* Ba2WInO6 (Fm-3m, No. 225): GGA-PBEsol density of states within about 0.2 eV of the Fermi level 0.760 states/eV per atom, shear modulus (Hill average) 75.42 GPa, Young's modulus (Hill average) 195.5 GPa, elastic constant C11 275.2 GPa, elastic constant C12 102.4 GPa, elastic constant C44 68.86 GPa
* Ca6Pt2Au (P-31m, No. 162): r²SCAN density of states within about 0.2 eV of the Fermi level 0.534 states/eV per atom
* Fr2AgCl6 (Fm-3m, No. 225): MS2 density of states within about 0.2 eV of the Fermi level 0.638 states/eV per atom
* L12 Ni3Sn, +0.5% biaxial strain in the (001) plane: HSE (remark: doubtful: the average over energy may be far from the value at the Fermi level itself, and can even change the other way) density of states within about 0.2 eV of the Fermi level 0.376 states/eV per atom
* MnRh2Ga (I4/mmm): TPSS density of states within about 0.2 eV of the Fermi level 0.660 states/eV per atom, mean Fermi velocity 2.300 10⁵ m/s, spin polarisation near the Fermi level 80.63 %, largest spin moment on one atom 3.446 μB
* NbTi3P2 (I4mm): r²SCAN (remark: doubtful: the average over energy may be far from the value at the Fermi level itself, and can even change the other way) density of states within about 0.2 eV of the Fermi level 0.570 states/eV per atom
* Ta3WS6 (R3), +1.6% uniaxial strain along [11-20]: HSE density of states within about 0.2 eV of the Fermi level 0.391 states/eV per atom
* LaYFe2CSi2 (Cm, No. 8): GGA-PBEsol density of states within about 0.2 eV of the Fermi level 0.474 states/eV per atom
* NbW2Re4 (I4mm, No. 107): GGA-PBEsol density of states within about 0.2 eV of the Fermi level 0.838 states/eV per atom
* TiSnS2Se2 (P-3m1, No. 164): rev-vdW-DF2 density of states within about 0.2 eV of the Fermi level 0.146 states/eV per atom
* SrLa2TaO6 (R-3, No. 148), on the lattice of SrLa2RuO6: r²SCAN density of states within about 0.2 eV of the Fermi level 0.471 states/eV per atom
* Fe3CoAl4 (P4/mmm), at 2 GPa: rMS-RPBEl density of states within about 0.2 eV of the Fermi level 0.795 states/eV per atom, spin polarisation near the Fermi level -68.05 %, largest spin moment on one atom 0.812 μB